DFT-r2SCAN predicts that a (11-20) slab of Pb3C2Ge (No. 156) (7.8 Å film) has a N(E) within ~0.2 eV of E_F of 0.349 states/eV per atom.

rVV10 gives P substituting for Se in PdSe2 (Pa-3) (1 in 16) a substitutional energy of -0.12 eV.

DFT-PBEsol predicts that the (11-20) surface of CeNiAs (P63/mmc) (6.1 Å film) has a maximum site-projected spin moment of 0.713 μB.

DFT-r2SCAN gives P substituting for N (site 1 of 2) in Hf4CN3 (R-3m) (1 in 12) a N(E) within ~0.4 eV of E_F of 0.232 states/eV per atom.